Simulation summary

gas-phase adduct of Ru(C6H6) with HBr preceding oxidative addition to form RuH(C6H6)Br, on the triplet surface; PW6B95-D3(BJ)//ωB97X-D3(BJ) (ωB97X-V for some structures) (remark: not checked against measurements); ΔH_298 with respect to the isolated reactants: -52.7 kJ mol⁻¹
β-Ga2O3 in C2/m, N on O's site next to a vacancy of Ga, on the Ga site with 4 O neighbours at a mean 1.84 Å and the O site with 3 Ga neighbours at a mean 1.87 Å, net spin 1 μB at charge +1 and 2 μB at charge 0, in a metastable form at charge +1; r2SCAN (remark: it has rearranged away from the named sites; the same atoms are lower as another defect; one charge is never the lowest (negative U); from an extrapolated curve; such values missed their lab check); Franck–Condon energy EFC in final charge state 0, from the ground-state geometry of initial charge state +1: 3.67 eV
amorphous indium-zinc oxide (1:2 In:Zn), In atom (with a share of the trapped electrons; neighbours O at 2.17, 2.20, 2.26 and 2.29 Å; nearest metal Zn at 2.76 Å; 2.33 Å from the defect) at an O vacancy holding one H (charge -1; as H on metal; the missing O was bonded to 2 In and 2 Zn; nearest metals Zn at 1.9 Å, In at 2.1 Å, In at 2.3 Å, Zn at 2.7 Å and Zn at 3.2 Å); LAK on r²SCAN geometries (remark: such values missed their lab check, which had only other elements; a learned potential made the glass; it may ionize in a larger cell; metals trap two of the electrons, and in HSE06 such forms are almost never as stable as charge +1); ¹¹⁵In quadrupolar coupling constant C_Q: 294 MHz; ηQ: 0.78
NiAl in Pm-3m, No. 221, vacancy-mediated antimony diffusion, starting from Sb_Ni + V_Ni, lowest-energy pair with Sb moved to the Al site; r2SCAN; transition-state antimony magnetic moment: 0 Bohr magnetons; transition-state relaxation volume: 17.9 Å^3; closest Sb-Ni contact in the saddle-point configuration: 2.39 Å; closest Sb-Al contact in the saddle-point configuration: 2.73 Å
C2 on the (100) surface of iridium; rev-vdW-DF2; Bader net charge Q_ads: -0.59 e; work-function difference between the surface with and without the adsorbate, one adsorbate per 1.19 nm²: 0.04 eV; highest-frequency harmonic mode of the adsorbate: 1121 cm-1
ferroelectric SrBi2Ta2O9, Pt_Sr center, Δμi = 0 for all elements, relative to the elemental phases; HSE06 (remark: a hybrid suits this metal reservoir poorly; not checked against measurements); ΔHf (EF = E_VBM + Eg/2): 7.70 eV; favored charge state for the Fermi level at the gap center: 0.00 e; defect formation energy of the +2 charge state for EF at the valence band edge: 5.03 eV; defect formation energy of the 0 charge state for EF at the valence band edge: 7.70 eV; defect formation energy of the -2 charge state for EF at the valence band edge: 13.73 eV
one adsorbed chromium atom at a step with a triangular microfacet (B type) on the (111) surface of rhodium; PBEsol; dNN(Rh) at the step foot: 2.40 Å; qB at the foot of the step: 0.76 e; absolute Hirshfeld spin magnetic moment at the base of the step: 3.02 Bohr magnetons
transition state of the gas-phase oxidative addition Ru(C2H5)Cp(CO) + PH3 → RuH(C2H5)(PH2)Cp(CO), singlet-state reaction; ωB97X-D3(BJ); abs(ν_imag): 628 cm-1; sum of Hirshfeld atomic charges Σq over the fragment from reactant 1: -0.06 e
β-Si3N4, Hf_Si–Ge_Si, charge -1, spin 1/2, about C1 symmetry, nucleus: Si with 4 N at 1.72 to 1.74 Å, 4.61 Å from the atom with the most spin; HSE06 (remark: this charge is never the stable one; the isotropic part lacks core polarization); ²⁹Si principal hyperfine coupling constant (smallest in magnitude): -62.0 MHz; ²⁹Si principal hyperfine coupling constant (intermediate in magnitude): -62.3 MHz; ²⁹Si HF tensor principal value Aii (largest in magnitude): -73.5 MHz
vacuum-separated ZrO2 (011) slab containing 8 cation planes and constructed from the non-centrosymmetric orthorhombic structure (space group Pca2_1), P along [001], double-sided H2O adsorption (3 per face) with 1 H⁺ removed at P+ and re-adsorbed at P−, all per 38 Å² cell; r²SCAN+rVV10 (remark: not checked against measurements; the bare film is only metastable; some molecules are loosely bound and turn easily; sensitive to the arrangement of H); IE shift vs. bare film (from bulk Ev, avg. of both faces): 0.21 eV
an O vacancy with added H near the interface of Hf0.5Zr0.5O2/SiO2 on Si(001), 0.1 Å into the amorphous SiO2 from interface 2, the first interface of SiO2 with Hf0.5Zr0.5O2; HISS (remark: one site in one model; not checked against measurements); energy gain on capture of a free H atom (positive if bound) without change of the charge state +1: 3.69 eV; hydrogen binding energy referenced to the free atom for a Fermi level at the silicon valence band edge (positive when bound): 2.63 eV; binding energy Eb with respect to a free H atom (EF at Si mid-gap, Eb > 0 if bound): 3.34 eV; hydrogen binding energy referenced to the free atom for a Fermi level at the silicon conduction band edge (positive when bound): 3.60 eV
Sr-site-substituted SrZrO3 in the perovskite structure (1 Zn per 8 f.u.), at zero stress, in Pm; r²SCAN+rVV10 (remark: not checked against measurements); mean strontium–ligand distance: 2.642 Å; smallest nearest-neighbor distance around Sr: 2.463 Å; effective coordination number of Sr: 7.6; maximum strontium offset with respect to its site in the ideal structure: 0.26 Å; mean zinc–ligand distance: 2.032 Å; smallest nearest-neighbor distance around Zn: 1.975 Å
interfacial Hf in the Cu(111)/SiO2(0001) coincidence interface (crystalline SiO2, α-quartz structure, O-terminated), area per solute 0.66 nm², supercell with 4:1 surface cells, rotation angle 0°, in-plane strains in SiO2 of 2.8% and 2.8%; PBEsol (remark: the same calculation in r2SCAN missed its lab check; an idealized interface, with no sites tried inside the SiO2; may depend strongly on the coverage; the conductor would break within itself first; the bare oxygen-rich face may have a lower form); free-surface minus interface segregation energy per solute atom (Rice-Wang, negative = embrittling), with the solute on the Cu fracture surface: 3.50 eV
SiO2(101) surface (α-cristobalite) bearing 4.9 OH/nm² as single silanols, reaction O-SiH2(NHtBu)* + OH → O-SiH(NHtBu)(OH)* + H (ligand's substitution by a radical; following O-H* + SiH2(NHtBu)2 → O-SiH2(NHtBu)* + tBuNH2; the grafted Si is bonded to one O of the surface), A = 1.63 nm² per surface cell; r²SCAN+rVV10 (remark: other bonds change too); ZPE(separated products) − ZPE(separated reactants): 0.00 eV
clean p(2×2)-reconstructed Si0.5Ge0.5(100) surface with asymmetric dimers, O atom (bonded to O, and to Si of the surface) of intact adsorbed O3, coverage 0.82 × 10¹⁴ cm⁻²; PBEsol ΔSCF on r²SCAN+rVV10 geometries (remark: one random arrangement of the alloy; at best metastable, as a reacted form is lower; less sure, as electrons probably drifted into a level that the hole pulls down); O 1s binding energy (referenced to the vacuum level of the adsorbate-free surface, calibrated to one measured line): 536.07 eV
clean W(110), band of the Si-C stretch of CH3 bonded to Si (one mode per cell) at the reacting site after the step SiMe3(NMe2) → SiMe3* + NMe2*, in-plane cell area of 1.1 nm²; rev-vdW-DF2 (remark: such values missed their lab check in r2SCAN+rVV10; the product may have lower forms); ω_harm: 636 cm-1
a-InGaZnO4 model prepared by cooling at 3 K/ps, O atom (bonded to 2 In and 1 Zn; to 3 In and 1 Zn without the defect; 3.40 Å from the defect) at interstitial H (charge +1; as a hydroxyl; nearest metals In at 2.6 Å, In at 2.6 Å, In at 2.6 Å, Zn at 2.7 Å and Zn at 3.0 Å); HSE06 on r²SCAN geometries (remark: such values missed their lab check; a learned potential made the glass; the sign means little, as η is near 1); nuclear quadrupole coupling constant C_Q of ¹⁷O: -3.17 MHz
rocksalt-structured AlN with 25% of its cation sites taken by Be and 25% by Hf, fully relaxed, single Al24Be12Hf12N48 SQS; LDA (remark: not checked against measurements); a-axis lattice parameter: 4.177 Å
intact Si–O bond near the amorphous Al2O3/amorphous SiO2 interface, 0.4 Å into the amorphous Al2O3 from interface 1, total charge 0, reaction: Si-O + H2O → Si-OH + H-O; r²SCAN+rVV10 (remark: one path at one site in one model; not checked against measurements); energy of the reaction-path starting point relative to the neutral site and H2O at infinite separation: -1.05 eV; ΔETS vs. neutral site + H2O(g): 1.58 eV; relative energy of the final state (zero: separated neutral site and H2O gas molecule): -0.26 eV
wurtzite AlN alloyed with Ca and Hf at 8.33% and 8.33% of the cation sites, respectively, film orientation (0001), biaxial strain +1%, one Al40Ca4Hf4N48 SQS, switching path: uniform, via layered hexagonal; r²SCAN+rVV10; mean anion displacement between the two polarization states, relative to the cations: 1.094 Å; average effective charge carried by an anion during switching: -3.03 e
a-InGaZnO (In:Ga:Zn = 4:1:1), nearest metal to an H on metal at interstitial H (charge -1); LAK ΔSCF on r²SCAN geometries (remark: not checked against measurements; a learned potential made the glass; some sites aren't minima in HSE06; some sites include a lasting rearrangement of the glass; most sites probably have a lower form); site-to-site variation (1σ) in the In 3d core-level shift across the 15 sites where the atom in question is In: 0.19 eV
short-circuited W(110)/Hf0.5Zr0.5O2(001)/W(110) capacitor with a polar Pca2_1 film, 8 cation planes thick, ordered alloy, bcc W strained to fit the film, abrupt single-domain model, polarization counted from cubic fluorite, with 1/2 F added for each outermost cation at its top interface, at the bottom electrode; PBEsol with a finer k-mesh on r²SCAN+rVV10 geometries (remark: the same calculation in r2SCAN+rVV10 missed its lab check; includes any change in the interface's bonding); n-type SBH difference between polarization states (away from minus toward the electrode): -0.39 eV
α-Al2O3 in R-3c, C on O's site next to N on O's site, charge +1, C1 symmetry, local vibrational mode: the only one, mainly a stretch of N-C; PBEsol at r²SCAN's lattice (remark: its lab check passed, but had no case like this; the ground state's spin is unsure); harmonic vibrational wavenumber: 1226 cm-1
single B atom adsorbed on the bare (001) surface of W2N in the tetragonal β-Mo2N structure; rev-vdW-DF2 (remark: the same calculation in r2SCAN+rVV10 missed its lab check on barriers; the adatom is metastable, as it's lower once it enters or rearranges the surface; it may sink or react before it hops; the surface is metastable, as it has a lower form); lowest hopping diffusion barrier: 2.287 eV